{"compound": "pristine (10-10) facet of β-phase Si3N4", "system": "C atom (in C6H6N; bonded to H and 2 C; one of 4 alike) of reacted aniline (split into C6H6N (on Si) and H (on N)), areal coverage of 0.76 per square nanometer", "method": "PBEsol ΔSCF on r²SCAN+rVV10 geometries", "remark": "its lab check passed, but had no case like this; other products may be lower; less sure, as electrons probably drifted into a level that the hole pulls down", "C 1s BE (vs. E_vac of the adsorbate-free surface, one-point calibration to experiment) [eV]": 290.97}
{"compound": "bare Ir(111)", "system": "C atom (in C3NiO3; bonded to O and Ni) of the adsorbed product of the step Ni(CO)4 → Ni(CO)3* + CO*, coverage 0.98 per nm²", "method": "PBEsol ΔSCF on r²SCAN+rVV10 geometries", "remark": "its lab check passed, but had no case like this; the product may have lower forms", "C 1s binding energy (referenced to the Fermi level, calibrated to one measured line) [eV]": 285.86}
{"compound": "bare Pd(111) surface", "system": "C atom (bonded to O and Mo, and to Pd of the surface; one of 2 alike) of intact adsorbed Mo(CO)6, areal coverage of 0.95 per square nanometer", "method": "PBEsol ΔSCF on r²SCAN+rVV10 geometries", "remark": "its lab check passed, but had no case like this; at best metastable, as a reacted form is lower", "C 1s binding energy (referenced to the Fermi level, calibrated to one measured line) [eV]": 285.81}
{"compound": "bare Cu(111)", "system": "C atom (bonded to 3 H and N; one of 6 alike) of intact adsorbed P(NMe2)3, coverage 1.14 per nm²", "method": "r²SCAN ΔSCF on r²SCAN+rVV10 geometries", "remark": "its lab check passed, but had no case like this; the hole is probably overscreened in this small cell", "C 1s binding energy (referenced to the Fermi level, calibrated to one measured line) [eV]": 285.67}
{"compound": "bare Pt(111) surface", "system": "C atom (in C2H6Ga; bonded to 3 H and Ga; one of 2 alike) of the adsorbed product of the step GaMe3 → GaMe2* + Me*, areal coverage of 0.94 per square nanometer", "method": "r²SCAN ΔSCF on r²SCAN+rVV10 geometries", "remark": "its lab check passed, but had no case like this; the program warned about the relaxation's electronic state; the product may have lower forms", "C 1s binding energy (referenced to the Fermi level, calibrated to one measured line) [eV]": 282.51}
{"compound": "monoclinic ZrO2(001) hydroxylated to 7.5 bridged OH groups/nm²", "system": "C atom (in C6H17HfN2O; bonded to 2 H, N and C; one of 2 alike) of the adsorbed product of the step O-Hf(NEtMe)3* + H2O → O-Hf(NEtMe)2(OH)* + HNEtMe (earlier: Hf(NEtMe)4 binds at O-H and loses NEtMe as HNEtMe), areal coverage of 0.93 per square nanometer", "method": "HSE06 ΔSCF on r²SCAN+rVV10 geometries", "remark": "its lab check passed, but had no case like this; the product may have lower forms", "C 1s BE (vs. E_vac of the adsorbate-free surface, one-point calibration to experiment) [eV]": 290.27}
{"compound": "clean Ge(100)-p(2×2) with buckled dimers", "system": "C atom (bonded to 3 H and Si; one of 3 alike) of intact adsorbed SiMe3(OMe), areal coverage of 0.78 per square nanometer", "method": "HSE06 ΔSCF on r²SCAN+rVV10 geometries", "remark": "its lab check passed, but had no case like this", "C 1s BE (vs. E_vac of the adsorbate-free surface, one-point calibration to experiment) [eV]": 289.30}
{"compound": "bare (-111) surface of monoclinic HfO2", "system": "C atom (in C4H12NSi; bonded to 3 H and C; one of 2 alike) of the adsorbed product of the step SiH2(NEt2)2 → SiH2(NEt2)* + NEt2*, areal coverage of 0.76 per square nanometer", "method": "PBEsol ΔSCF on r²SCAN+rVV10 geometries", "remark": "its lab check passed, but had no case like this; the product may have lower forms", "C 1s BE (vs. E_vac of the adsorbate-free surface, one-point calibration to experiment) [eV]": 290.19}
{"compound": "NH2/H-terminated Si(100)-(2×1) (one of each per dimer, all NH2 on the same side of the dimer row)", "system": "C atom (in CHF2; bonded to H and 2 F, and to N of the surface) of reacted CF2 (turned into CHF2 (with H from the slab, on N)), areal coverage of 0.85 per square nanometer", "method": "PBEsol ΔSCF on r²SCAN+rVV10 geometries", "remark": "other products may be lower; less sure, as electrons probably drifted into a level that the hole pulls down", "C 1s BE (vs. E_vac of the adsorbate-free surface, one-point calibration to experiment) [eV]": 294.29}
{"compound": "hydroxylated anatase TiO2(001) surface (4.7 terminal OH/nm²)", "system": "C atom (in C2H5O; bonded to 2 H, O and C) of the adsorbed product of the step OH* + EtOH → OEt* + H2O, areal coverage of 0.78 per square nanometer", "method": "HSE06 ΔSCF on r²SCAN+rVV10 geometries", "remark": "the real surface's full reconstruction is left out; the product may have lower forms", "C 1s BE (vs. E_vac of the adsorbate-free surface, one-point calibration to experiment) [eV]": 291.77}
{"compound": "α-cristobalite SiO2(101) with 4.9 single silanols per nm²", "system": "C atom (in C10H26MoN3O; bonded to 3 H and C; one of 6 alike) of the adsorbed product of the step O-Mo(NtBu)2(NMe2)* + H2O → O-Mo(NtBu)(NHtBu)(NMe2)(OH)* (earlier: Mo(NtBu)2(NMe2)2 binds at O-H and loses NMe2 as HNMe2), coverage 0.61 per nm²", "method": "r²SCAN ΔSCF on r²SCAN+rVV10 geometries", "remark": "its lab check passed, but had no case like this; the product may have lower forms", "C 1s BE (vs. E_vac of the adsorbate-free surface, one-point calibration to experiment) [eV]": 290.48}
{"compound": "a-InGaZnO4 (6.9 OH/nm²)", "system": "C atom (in C8H23N2Si; bonded to 2 H, N and C; one of 4 alike) of reacted SiH2(NEt2)2 (turned into C8H23N2Si (with H from the slab, on Ga and O)), areal coverage of 0.43 per square nanometer", "method": "PBEsol ΔSCF on r²SCAN+rVV10 geometries", "remark": "its lab check passed, but had no case like this; one small patch, and a learned potential made the glass; the surface is metastable, as it has a lower form; other products may be lower", "C 1s BE (vs. E_vac of the adsorbate-free surface, one-point calibration to experiment) [eV]": 290.73}
{"compound": "pristine (010) facet of β-phase Ga2O3", "system": "C atom (in C3H9Si; bonded to 3 H and Si; one of 3 alike) of reacted SiMe3Cl (split into C3H9Si (on O) and Cl (on Ga)), areal coverage of 0.73 per square nanometer", "method": "r²SCAN ΔSCF on r²SCAN+rVV10 geometries", "remark": "its lab check passed, but had no case like this; the surface is metastable, as it has a lower form; other products may be lower", "C 1s BE (vs. E_vac of the adsorbate-free surface, one-point calibration to experiment) [eV]": 289.81}
{"compound": "bare GaN(10-10) surface", "system": "C atom (in CH3; bonded to 3 H, and to Ga of the surface) of reacted AlMe2(OiPr) (split into C4H10AlO (on Ga and N) and CH3 (on Ga)), areal coverage of 1.01 per square nanometer", "method": "PBEsol ΔSCF on r²SCAN+rVV10 geometries", "remark": "its lab check passed, but had no case like this; other products may be lower", "C 1s BE (vs. E_vac of the adsorbate-free surface, one-point calibration to experiment) [eV]": 288.39}
{"compound": "W(110)-(2×1) with 0.5 ML of O in threefold hollow sites", "system": "C atom (in C6H14N; bonded to H, N and 2 C; C-N 1.50 Å, C-C 1.53 to 1.54 Å) of the adsorbed product of the step SiH3(NiPr2) → SiH3* + NiPr2*, areal coverage of 0.88 per square nanometer", "method": "RPBE ΔSCF on r²SCAN+rVV10 geometries", "remark": "its lab check passed, but had no case like this; the product may have lower forms", "C 1s binding energy (referenced to the Fermi level, calibrated to one measured line) [eV]": 285.16}
{"compound": "(100)-oriented Si0.5Ge0.5 with a bare surface (tilted dimers, p(2×2) superstructure)", "system": "C atom (in C6H18N3Sn; bonded to 3 H and N; one of 6 alike) of reacted Sn(NMe2)4 (split into C6H18N3Sn (on Ge and Si) and C2H6N (on Si)), areal coverage of 0.82 per square nanometer", "method": "HSE06 ΔSCF on r²SCAN+rVV10 geometries", "remark": "its lab check passed, but had no case like this; one random arrangement of the alloy; other products may be lower", "C 1s BE (vs. E_vac of the adsorbate-free surface, one-point calibration to experiment) [eV]": 290.44}